DFT results

We ran PBE0-D3(BJ) on gaseous [YBr3]2 and found that its dipole moment is 0.06 D, its ε_HOMO is -8.57 eV, its computed HOMO-LUMO separation is 5.59 eV, its E_ZPE is 13.2 kJ mol⁻¹, its standard entropy S° at 298 K is 561 J/(mol K) and its harmonic frequency of the mode with the highest IR intensity is 251 cm^-1.